| compound | case | functional | Wiberg bond order from Co to the ligand's alcohol OH | Wiberg bond order from Co to the ligand's amine N | lowest Wiberg bond order from Co to water | highest Wiberg bond order from Co to water |
|---|---|---|---|---|---|---|
| [Co(C2H7NO)(H2O)4]³⁺(aq) | octahedral, singlet, ligand bound by 1 alcohol OH and 1 amine N, protonated at coordinated alcohol O; ligand, in any protonation state: ethanolamine | ωB97M-V/SMD//B3LYP-D4 with no outer waters | 0.36 | 0.54 | 0.28 | 0.35 |